- MgSiN2 [R-3m], (11-20) surface, 4.2 Å film: GGA-PBE VBM depth below vacuum 4.07 eV
- AlBN2 [P3m1], (11-20)-oriented surface, 4.3 Å film: HSE06@PBE VBM depth below vacuum 5.84 eV
- lithium fluoride, (001)-oriented surface, 9.8 Å film: HSE06+D3(BJ) VBM depth below vacuum 9.32 eV [experimental value: LiF (Fm-3m): ionisation energy 12 eV (approximate value, top of F 2p valence band)]
- wurtzite cadmium telluride [P6_3mc], (10-10)-oriented surface, 12.1 Å film: GGA-PBE VBM depth below vacuum 5.30 eV [experimental value: CdTe (F-43m): ionisation energy 5.9 eV (sum of gap and electron affinity)]